With r²SCAN+rVV10, we obtain for the etch step *WCl + *Cl → WCl2(g) (the W is an adatom, and takes Cl from the terrace) on W(110) with 3.5 Cl per nm² on its terrace (1.13 nm² cell) (remark: not checked against measurements) a forward activation energy of 0.74 eV and a transition-state energy relative to the adsorbed products of 0.73 eV.